Simulation summary

[TASK] interstitial Ga near the interface of amorphous SiO2 on amorphous InGaZnO4 (model 2), 0.9 Å into the amorphous InGaZnO4 from interface 2, bonded to 5 O at charge +3, bonded to 3 O + 1 Si at charge +1 (remark: one site in one model; one charge is only metastable; not converged with the cell's size; an unsure charge correction; its depth differs with its charge; the same calculation in HSE06 missed its lab check): transition level above valence band of amorphous InGaZnO4 (+3/+2) = 4.33 eV